Simulation summary

When Mo((CH3)3CN)2(N(CH3)2)2 adsorbed on Mo(110) precovered with 1.7 N(CH3)2 per nm² (supercell area of 1.75 nm²) is calculated with rev-vdW-DF2, the nearest-neighbour distance from adsorbate Mo to surface Mo is 2.66 Å, the closest H(ads)–Mo(surf) contact is 2.17 Å, the closest N(ads)–Mo(surf) contact is 1.99 Å, the maximum C-C bond length within the adsorbate is 1.54 Å, the maximum Mo-N bond length within the adsorbate is 2.39 Å and the maximum C-N bond length within the adsorbate is 1.48 Å.